Computed values

With r2SCAN meta-GGA, we obtain for a Na atom occupying a Ta lattice site (NaTa) in B-tantala (1 of 8 replaced) a net spin moment of the cell of 4 μB and a largest spin moment on one atom of 1.255 μB. Calculations on an As atom occupying a Se lattice site (AsSe) in BaYAgS$_2$Se (No. 63) (1 of 6 replaced) with BLYP (remark: doubtful: the moment doesn't fit the electron count, so bands are partly filled on this k-mesh) yield a net spin moment of the cell of 0.690 μB and a largest spin moment on one atom of 0.140 μB. Calculations on a neutral N interstitial in HC2N3 (Cmc21) (48-atom cell) with r²SCAN+D3(BJ)-ATM yield a net spin moment of the cell of 1 μB and a largest spin moment on one atom of 0.275 μB. With r2SCAN meta-GGA, we obtain for a Ni atom occupying a Ge lattice site (NiGe) in Bi$_2$Ge$_3$O$_9$ (No. 176) (1 of 6 replaced) a net spin moment of the cell of 4 μB and a largest spin moment on one atom of 2.043 μB. With PBEsol+SOC, we obtain for a neutral vacant Co site (VCo) in AuCoO$_2$ (No. 194) (32-atom host supercell) (remark: doubtful: the moment doesn't fit the electron count, so bands are partly filled on this k-mesh) a net spin moment of the cell of 2.454 μB, a largest spin moment on one atom of 0.418 μB and a largest orbital moment on one atom, in size of 0.040 μB. With r2SCAN meta-GGA, we obtain for Cs substituting for Ba (12-fold site) in Ba3SrTa2O9 (P-3m1) (11.1% Cs) a net spin moment of the cell of 1 μB and a largest spin moment on one atom of 0.115 μB. Calculations on a Se atom occupying a Br lattice site (SeBr) (6-fold site) in CsLi$_2$BaBr$_5$ (No. 123) (1 of 20 replaced) with HSE06 hybrid DFT yield a net spin moment of the cell of 1 μB and a largest spin moment on one atom of 0.591 μB. Calculations on P substituting for S (3-fold site) in CoS2Cl2 (C2/m) (1 in 12) with r²SCAN+rVV10 yield a net spin moment of the cell of 1 μB and a largest spin moment on one atom of 0.269 μB. Calculations on a Cd atom occupying an Ag lattice site (CdAg) in CaAgSeCl (No. 166) (1 of 8 replaced) with r²SCAN+D3(BJ) (remark: doubtful: the moment doesn't fit the electron count, so bands are partly filled on this k-mesh) yield a net spin moment of the cell of 0.778 μB and a largest spin moment on one atom of 0.145 μB. With DFT (PBEsol), we obtain for Se substituting for I in a sheet of ZrS2I2 (1 in 12) a net spin moment of the cell of 1 μB and a largest spin moment on one atom of 0.421 μB. Calculations on C substituting for O (site 4 of 4) in monoclinic LaTaO4 (P21/c) (1 in 16) with HLE16 yield a net spin moment of the cell of 2.001 μB and a largest spin moment on one atom of 0.928 μB. With r²SCAN+rVV10, we obtain for a neutral vacant Ag site (VAg) in K$_3$Ag$_3$Sb$_2$ (No. 166) (32-atom host supercell) a net spin moment of the cell of 1 μB and a largest spin moment on one atom of 0.187 μB. With TM, we obtain for As substituting for S (5-fold site) in LaAuS2 (Pbcm) (1 in 16) a net spin moment of the cell of 0.910 μB and a largest spin moment on one atom of 0.161 μB. Calculations on Zn substituting for Sc (site 1 of 3) in InSc3O6 (Cm) (16.7% Zn) with WC yield a net spin moment of the cell of 1 μB and a largest spin moment on one atom of 0.195 μB. Calculations on a W atom occupying a Sb lattice site (WSb) in Ca$_2$BiSbO$_6$ (No. 148) (1 of 4 replaced) with HLE17 yield a net spin moment of the cell of 1.009 μB and a largest spin moment on one atom of 0.745 μB. Calculations on Cd substituting for Y in SrYF5 (C2/c) (1 in 4) with HLE16 yield a net spin moment of the cell of 0.997 μB and a largest spin moment on one atom of 0.469 μB. With r2SCAN meta-GGA, we obtain for Hg substituting for In (site 1 of 2) in In2PbBr6 (R3) (1 in 8) a net spin moment of the cell of 1 μB and a largest spin moment on one atom of 0.129 μB. With r2SCAN meta-GGA, we obtain for a neutral vacant K site (VK) (3-fold site) in KSbO3-type potassium bismuthate (60-atom host supercell) a net spin moment of the cell of 1 μB and a largest spin moment on one atom of 0.049 μB. Calculations on a Ni atom occupying a Zn lattice site (NiZn) (site 1 of 4) in ordered Mg$_{0.125}$Zn$_{0.875}$O (No. 12) (1 of 21 replaced) with r2SCAN meta-GGA yield a net spin moment of the cell of 2 μB and a largest spin moment on one atom of 1.656 μB. Calculations on a P atom occupying a Se lattice site (PSe) (site 1 of 2) in ordered PbS$_{0.625}$Se$_{0.375}$ (No. 10) (1 of 6 replaced) with AM05 (remark: doubtful) yield a net spin moment of the cell of 0.130 μB and a largest spin moment on one atom of 0.019 μB. Calculations on a Ga atom occupying a Zn lattice site (GaZn) (site 5 of 5) in Mg$_3$Zn$_5$S$_5$Te$_3$ (No. 156) (1 of 15 replaced) with DFT (PBEsol) (remark: doubtful) yield a net spin moment of the cell of 0.500 μB and a largest spin moment on one atom of 0.101 μB. Calculations on a neutral vacant O site (VO) (next to 2 Ni and 1 U) in UNiO$_4$ (No. 74) (24-atom host supercell) with DFT (PBEsol) (remark: doubtful: the moment doesn't fit the electron count, so bands are partly filled on this k-mesh) yield a net spin moment of the cell of 2.667 μB and a largest spin moment on one atom of 1.333 μB. With DFT (PBEsol), we obtain for Be substituting for Pt in half-Heusler TiPtGe (F-43m) (1 in 8) (remark: doubtful) a net spin moment of the cell of 0.113 μB and a largest spin moment on one atom of 0.015 μB. Calculations on a neutral Hf vacancy in HfVCo4 (F-43m) (24-atom cell) with DFT (PBEsol) (remark: doubtful) yield a net spin moment of the cell of 0.000 μB.